Calculated properties

Compound  Symmetry  Case  Theory  Remark  E_b (positive if bound) [eV]
copper  Fm-3m  B_i–P_Cu defect pair, cell with 108 lattice sites, defect–defect distance 3.40 Å, 3 bridging host atoms, B 6-fold coordinated to Cu  r²SCAN  not checked against measurements; the lone B has another site of nearly the same energy  -0.108